{"compound": "corundum (aluminum oxide)", "system": "interstitial Ir atom, charge -1, atom: Al with 5 O at 1.75 to 2.25 Å and 1 Ir at 2.20 Å, 2.2 Å from the defect", "method": "r2SCAN ΔSCF", "remark": "such values missed their lab check, which had only other elements", "ΔBE(Al 2p) vs. defect-free bulk [eV]": -1.39, "Al 2p BE shift due to initial-state effects, relative to the perfect lattice [eV]": -0.98, "ΔE_B(Al 2p) due to final-state effects (vs. the pristine host) [eV]": -0.41}